Calculated properties

alpha-P$_{4}$Ru in No. 14; PBE; ΔE$_{f}$ -0.5 eV per atom
ZrSi2O6 in C222; PET-OMAD-S (machine-learned potential); mean atomic volume 17 Å3/atom
GeO$_{4}$Sn in No. 31; PBE; lattice parameter a 3.093 angstrom; b-axis length 9.342 angstrom; cell length c 4.633 angstrom; crystallographic density D$_{x}$ 6.335 g/cm^3; average nearest-neighbor distance ⟨d$_{NN}$⟩ 1.963 angstrom; min. O–1NN distance 1.911 angstrom
Fe$_{7}$Sn$_{4}$ in No. 187; PBEsol; electronic DOS in a window of about ±0.4 eV centered on the Fermi energy 0.924 states/eV per atom; spin polarization near the Fermi level -50.15 %; largest atomic spin magnetic moment 2.511 Bohr magnetons
As$_{3}$Ga$_{2}$In$_{4}$Sb$_{3}$ in No. 8; PET-MAD-S 1.6 (machine-learned potential); Voigt–Reuss–Hill shear modulus 25.75 GPa; Hill-averaged Young's modulus 65.96 GPa; VRH Poisson's ratio 0.281; empirical-model Hv 3.888 GPa; aggregate compressional wave velocity V$_{P}$ 3.899 km s⁻¹; v$_{t}$ (polycrystal) 2.152 km s⁻¹
GaMn$_{2}$NNi in No. 123, strained +5.4% in shear between [001] and [100]; PBEsol; average nearest-neighbor distance ⟨d$_{NN}$⟩ 2.016 angstrom; min. N–1NN distance 1.857 angstrom; distance from nitrogen to the furthest atom in its first coordination sphere 1.914 angstrom
Ga$_{2}$STe in No. 166; RPBE; computed band-gap energy 0.0 eV
MoSTe, sheet, +2% uniaxial strain along a shortest lattice vector, other dimensions held; PBEsol+D3(BJ) (remark: doubtful); m$_{e}$* 0.64 m_0